DFT results

Q: What does DFT (r2SCAN) give for CaCu3Sn4O12 in Im-3, #204?
A: The 2p orbital population per O atom (occupied states) is 5.1 and the VBM-referenced center of mass of the occupied O 2p partial DOS is -3.19 eV.

Task: estimate the DFT (r2SCAN) result for GdAgW2O8 in C2/m.
Answer: electron DOS effective mass 2.8 m_0, CB effective density of states at 300 K 1.2e+20 per cm³, energy distance to the next-lowest conduction band with the same spin orientation 0.18 eV, opposite-spin CB edge relative to the overall CB minimum 0.03 eV, mh* 3.4 m_0 and hole density-of-states effective mass 6.3 m_0

Q: What does DFT (r2SCAN) give for K3Ca(PO4)2 in C2/m?
A: The atomic volume is 15 A^3/atom.

Q: What does DFT (r2SCAN) give for SrNiCuSi2 in I-4m2, #119?
A: The principal EFG component Vzz at the Sr site is -0.55 ×10²¹ V/m², the electric field gradient asymmetry η at the strontium nucleus is 0.00, the size of the Sr NMR quadrupolar coupling CQ is 4.03 MHz, the highest ν_NQR(Sr) is 0.672 MHz, the principal EFG component Vzz at the Ni site is 0.12 ×10²¹ V/m² and the electric field gradient asymmetry η at the nickel nucleus is 0.00.

Q: What does hybrid DFT (HSE06) give for FeBrCl2 in Imma, #74?
A: The computed direct gap Eg^dir is 1.76 eV.

Q: What does hybrid DFT (HSE06) give for RaFe2(PO4)2 in P-1, #2?
A: The computed direct gap Eg^dir is 3.34 eV and the computed band-gap energy (incl. SOC) is 3.34 eV.

Task: estimate the DFT (r2SCAN) result for Zr2Ti4C3S3 in C2/c.
Answer: 4d orbital population per Zr atom (occupied states) 3.0, 3d orbital population per Ti atom (occupied states) 2.8, normalized first moment of the occupied Ti 3d projected density of states about EF -3.04 eV, 2p orbital population per C atom (occupied states) 3.4, normalized first moment of the occupied C 2p projected density of states about EF -3.58 eV and 3p orbital population per S atom (occupied states) 4.7

Task: estimate the DFT (r2SCAN) result for Ca2Pt5Si2 in P4/mmm.
Answer: electronic density of states at the Fermi level N(EF) 0.33 per eV per atom

Task: estimate the r2SCAN+U result for CaFeTeO6 in P-31c, #163.
Answer: shear modulus 50.5 GPa, Young's modulus 131 GPa, Poisson's ratio ν 0.30, density ρ 4.65 g/cm^3, K 98.3 GPa and AU 0.81

Q: What does DFT (r2SCAN) give for LaScGa4 in P6/mmm, #191?
A: The shear modulus is 40.7 GPa, the Young's modulus is 104 GPa, the Poisson's ratio ν is 0.27, the density ρ is 6.31 g/cm^3, the K is 73.0 GPa and the AU is 4.3.

Task: estimate the r2SCAN+rVV10 result for TmTe3 in Cmcm.
Answer: C11 106 GPa, C12 12.1 GPa, C13 75.2 GPa, C22 61.0 GPa, C23 10.9 GPa and C33 110 GPa

Task: estimate the DFT (r2SCAN) result for YSc4Pt5 in P4/mmm, #123.
Answer: average partial charge on yttrium by Bader partitioning 1.73 e, average partial charge on scandium by Bader partitioning 1.68 e and average partial charge on platinum by Bader partitioning -1.69 e